Computed values

At the the study of adsorption in HSE06+D4 (starting from r2SCAN's structures) level, the (001) surface of Ni3Sn2Sb (Immm) shows an adsorption energy of S by HSE06+D4 of -1.34 eV.
According to the study of adsorption in HSE06+D4 (starting from r2SCAN+rVV10's structures), the (100) face of ZrMg2Ba12As8Se4 (P2, No. 3) has an adsorption energy of S by HSE06+D4 of -1.30 eV.